DFT results

When the intermediate in the aqueous cleavage of the Si-Si bond of Si(GeH3)2(OH)-SiH3 (a cluster model of SiGe) by HF (3 further explicit waters, etchant at 1 mol/L, associative path; at this point: adduct) is calculated with ωB97M-V/SMD//B3LYP-D4, the WBI(Si–Si_leaving) is 0.93, the central Si atomic charge (IAO) is 0.86 e, the IAO partial charge of the leaving silicon atom is 0.34 e and the new-bond Si–F Wiberg index is 0.38.
We ran ωB97M-V/SMD//B3LYP-D4 on the second transition state in the aqueous oxidation of the Si-Si bond of SiF-Si at a corner of a ten-atom cage cut from silicon and capped with H, as on a (111) face (a cluster model of silicon) by H2O2 (3 further explicit waters, etchant at 1 mol/L, multistep oxidation; at this point: Si-O forms, Si-Si breaks, O-O breaks and 2 H transfers) and found that its WBI(Si–Si_leaving) is 0.68, its central Si atomic charge (IAO) is 0.80 e and its IAO partial charge of the leaving silicon atom is 0.14 e.
We ran ωB97M-V/SMD//B3LYP-D4 on the second transition state in the aqueous oxidation of the Si-Si bond of Si(AsH2)(SiH3)(OH)-SiH3 (a cluster model of silicon with arsenic) by peracetic acid (3 further explicit waters, etchant at 1 mol/L, multistep oxidation; at this point: Si-O forms, Si-Si breaks and O-O breaks) and found that its WBI(Si–Si_leaving) is 0.79, its central Si atomic charge (IAO) is 0.85 e and its IAO partial charge of the leaving silicon atom is 0.34 e.
We ran ωB97M-V/SMD//B3LYP-D4 on the first transition state in the aqueous oxidation of the Si-Si bond of SiH(SiH3)2-SiH3 (a cluster model of silicon) by H2O2 with HF (3 further explicit waters, etchant at 1 mol/L, its parts already together, multistep oxidation; at this point: Si-O forms and 4 H transfers) and found that its WBI(Si–Si_leaving) is 0.96, its central Si atomic charge (IAO) is -0.01 e and its IAO partial charge of the leaving silicon atom is 0.50 e.
We ran ωB97M-V/SMD//B3LYP-D4 on the second transition state in the aqueous cleavage of the Si-Si bond of SiH2(OH)-Si(SiH3)2GeH3 (a cluster model of SiGe) by OH⁻ (3 further explicit waters, etchant at 1 mol/L, associative path; at this point: Si-Si breaks) and found that its WBI(Si–Si_leaving) is 0.54, its central Si atomic charge (IAO) is 1.16 e and its IAO partial charge of the leaving silicon atom is -0.30 e.
We ran ωB97M-V/SMD//B3LYP-D4 on the first transition state in the aqueous cleavage of the Si-Si bond of Si(SiH3)2(OH)-SiH3 (a cluster model of silicon) by HF2⁻ (2 further explicit waters, etchant at 1 mol/L, associative path; at this point: Si-F forms and 2 H transfers) and found that its WBI(Si–Si_leaving) is 0.96, its central Si atomic charge (IAO) is 0.49 e, its IAO partial charge of the leaving silicon atom is 0.37 e and its Wiberg bond order of the Si–F bond being formed is 0.07.
We ran ωB97M-V/SMD//B3LYP-D4 on Si(SiH3)(PH2)(OH)-SiH3 dissolved in water (reactant, before attack at the bond written as a dash) and found that its WBI(Si–Si_leaving) is 0.97, its central Si atomic charge (IAO) is 0.65 e, its IAO partial charge of the leaving silicon atom is 0.38 e, its highest occupied orbital eigenvalue ε_H is -9.195 eV and its lowest virtual orbital energy ε_L (possibly a diffuse state) is 0.845 eV.
When the intermediate in the aqueous oxidation of the Si-Si bond of SiH2(OH)-SiH2BH3⁻ (a cluster model of boron-doped silicon) by peracetic acid (3 further explicit waters, etchant at 1 mol/L, multistep oxidation; at this point: adduct) is calculated with ωB97M-V/SMD//B3LYP-D4, the WBI(Si–Si_leaving) is 0.95, the central Si atomic charge (IAO) is 0.75 e and the IAO partial charge of the leaving silicon atom is 0.33 e.
We ran ωB97M-V/SMD//B3LYP-D4 on the first transition state in the aqueous cleavage of the Si-Si bond of Si(GeH3)(SiH3)(OH)-SiH3 (a cluster model of SiGe) by F⁻ (3 further explicit waters, etchant at 1 mol/L, associative path; at this point: Si-F forms) and found that its WBI(Si–Si_leaving) is 0.94, its central Si atomic charge (IAO) is 0.65 e, its IAO partial charge of the leaving silicon atom is 0.36 e and its Wiberg bond order of the Si–F bond being formed is 0.16.
We ran ωB97M-V/SMD//B3LYP-D4 on the second transition state in the aqueous cleavage of the Si-Si bond of SiF-Si across the dimer of a nine-atom cage cut from Si(100) and capped with H (a cluster model of silicon) by HF (3 further explicit waters, etchant at 1 mol/L, associative path; at this point: Si-Si breaks) and found that its WBI(Si–Si_leaving) is 0.18, its central Si atomic charge (IAO) is 1.10 e and its IAO partial charge of the leaving silicon atom is -0.43 e.
When the second transition state in the aqueous oxidation of the Si-Si bond of Si(SiH3)2(OH)-SiH3 (a cluster model of silicon) by HO2⁻ (6 further explicit waters, etchant at 1 mol/L, multistep oxidation; at this point: Si-O forms, Si-Si breaks, O-O breaks and H transfer) is calculated with ωB97M-V/SMD//B3LYP-D4, the WBI(Si–Si_leaving) is 0.67, the central Si atomic charge (IAO) is 0.79 e and the IAO partial charge of the leaving silicon atom is 0.23 e.
When the first transition state in the aqueous oxidation of the Si-Si bond of Si(SiH3)(OH)F-SiH3 (a cluster model of silicon) by peracetic acid (3 further explicit waters, etchant at 1 mol/L, multistep oxidation; at this point: Si-O forms and H transfer) is calculated with ωB97M-V/SMD//B3LYP-D4, the WBI(Si–Si_leaving) is 0.93, the central Si atomic charge (IAO) is 1.10 e, the IAO partial charge of the leaving silicon atom is 0.33 e and the Wiberg bond order of the Si–O bond being formed is 0.26.
We ran ωB97M-V/SMD//B3LYP-D4 on the intermediate in the aqueous cleavage of the Si-Si bond of Si(OH)3-SiH3 (a cluster model of silicon) by acid hydrolysis with H3O⁺ (3 further explicit waters, etchant at 1 mol/L, associative path; at this point: adduct) and found that its WBI(Si–Si_leaving) is 0.90, its central Si atomic charge (IAO) is 1.50 e and its IAO partial charge of the leaving silicon atom is 0.31 e.
When the second transition state in the aqueous cleavage of the Si-Si bond of SiF-Si under the dimer of a nine-atom cage cut from Si(100) and capped with H (a cluster model of silicon) by HF (3 further explicit waters, etchant at 1 mol/L, associative path; at this point: Si-Si breaks and H transfer) is calculated with ωB97M-V/SMD//B3LYP-D4, the WBI(Si–Si_leaving) is 0.14, the central Si atomic charge (IAO) is 1.13 e and the IAO partial charge of the leaving silicon atom is -0.31 e.
We ran ωB97M-V/SMD//B3LYP-D4 on the second transition state in the aqueous cleavage of the Si-Si bond of SiH2(OH)-SiH3 (a cluster model of silicon) by HF2⁻ (3 further explicit waters, etchant at 1 mol/L, associative path; at this point: Si-Si breaks) and found that its WBI(Si–Si_leaving) is 0.31, its central Si atomic charge (IAO) is 1.33 e and its IAO partial charge of the leaving silicon atom is -0.21 e.
We ran ωB97M-V/SMD//B3LYP-D4 on the transition state in the aqueous cleavage of the Si-Si bond of SiH2(SiH3)-SiH3 (a cluster model of silicon) by H3PO4 (3 further explicit waters, etchant at 1 mol/L, direct path with no adduct; at this point: Si-O forms, Si-Si breaks and 2 H transfers) and found that its WBI(Si–Si_leaving) is 0.13, its central Si atomic charge (IAO) is 0.76 e, its IAO partial charge of the leaving silicon atom is -0.18 e and its Wiberg bond order of the Si–O bond being formed is 0.59.